Computed values

r2SCAN+rVV10 predicts that the fcc Cu(100)/orthorhombic CdP2(010) interface, lattice match 3 (remark: this method failed a lab check: work of separation) has a work of separation of 1.62 J m⁻².

r2SCAN+rVV10 gives the L-Mg2NF(101)/cubic ZrOS(110) interface, lattice match 2 a work of separation of 1.23 J m⁻², a d_min (film–substrate) of 2.04 Å and an interfacial dipole energy of -1.72 eV.

r2SCAN+rVV10 gives the cubic CoAl(110)/tetragonal Pt2Si(101) interface, lattice match 2 a work of separation of 3.05 J m⁻², a d_min (film–substrate) of 2.34 Å and a contact potential difference Φ(CoAl) − Φ(Pt2Si) of -0.101 eV.

r2SCAN+rVV10 gives the cubic K2PtCl6(110)/cubic RbBr(110) interface, lattice match 2 a work of separation of 0.378 J m⁻², a d_min (film–substrate) of 3.27 Å and an interfacial dipole energy of 0.464 eV.